When Ruddlesden–Popper Sr3Zr2O7 (Cmc21) is calculated with r2SCAN, the density ρ is 5.21 g cm⁻³, the energy above the lowest-energy combination of other phases is 7 meV atom⁻¹ and the cohesive energy (E_coh) is 6.54 eV per atom.
When ZrCu8Cd3 (R3m) is calculated with r2SCAN, the density ρ is 9.06 g cm⁻³, the energy above the lowest-energy combination of other phases is 7 meV atom⁻¹, the cohesive energy (E_coh) is 3.42 eV per atom and the density of states at the Fermi level is 0.45 per eV per atom.
We ran r2SCAN+rVV10 on monoclinic GaAlO3 and found that its density ρ is 4.83 g cm⁻³ and its cohesive energy (E_coh) is 5.79 eV per atom.
When bismuth niobate (Cmc21) is calculated with r2SCAN, the density ρ is 7.28 g cm⁻³, the energy above the lowest-energy combination of other phases is 25 meV atom⁻¹ and the cohesive energy (E_coh) is 5.63 eV per atom. As measured, BiNbO4 (phase not stated) has a density of 7.297 g/cm³ (from XRD lattice parameters).